Computed values

[r2SCAN + T-matrix and Boltzmann transport] 4H-SiC (P63mc), Mo on Si's site, 4H polytype, quasi-cubic (k) Si site, neutral, 2 unpaired electrons, 1e20 defects/cm³ (remark: this method missed its lab check; leaves out scattering by the defect's spin or reorientation): ⟨τ_ph-def⁻¹⟩ at 2 THz (IFC perturbation only) = 0.19 ns⁻¹, ⟨τ_ph-def⁻¹⟩ at 3 THz (IFC perturbation only) = 1.1 ns⁻¹, ⟨τ_ph-def⁻¹⟩ at 4 THz (IFC perturbation only) = 4.8 ns⁻¹, ⟨τ_ph-def⁻¹⟩ at 6 THz (IFC perturbation only) = 120 ns⁻¹, ⟨τ_ph-def⁻¹⟩ at 8 THz (IFC perturbation only) = 120 ns⁻¹, ⟨τ_ph-def⁻¹⟩ at 12 THz (IFC perturbation only) = 46 ns⁻¹